Simulation summary

amorphous HfO2 surface with OH at an areal density of 6.7 nm⁻², Cl atom (bonded to In; accepting an H bond from O; one of 2 alike) of intact adsorbed InCl3, θ = 0.84 nm⁻² / PBEsol ΔSCF on r2SCAN+rVV10 geometries (remark: not checked against measurements; one small patch, and a learned potential made the glass) / Cl 2p3/2 binding energy shift relative to Cl bonded to In in gas-phase InCl3: -2.75 eV
hydroxylated (-111) surface of monoclinic ZrO2 with 4.5 bridging OH groups per nm², Cl atom (in Cl4Ta; bonded to Ta, and to Zr of the surface; accepting an H bond from O; Cl-Ta 2.47 Å, Cl-surface Zr 2.68 Å) of the adsorbed product of the step O-H* + TaCl5 → O-TaCl4* + HCl, θ = 0.75 nm⁻² / r2SCAN ΔSCF on r2SCAN+rVV10 geometries (remark: not checked against measurements; the product may have lower forms) / Cl 2p3/2 BE shift from the 5-atom average of Cl bonded to Ta in gas-phase TaCl5: -2.29 eV / initial-state Cl 2p3/2 core-level shift vs. Cl bonded to Ta in gas-phase TaCl5, averaged over 5 such atoms: -1.24 eV / core-hole screening (final-state) term of the Cl 2p3/2 shift relative to Cl bonded to Ta in gaseous TaCl5, a 5-atom average: -1.05 eV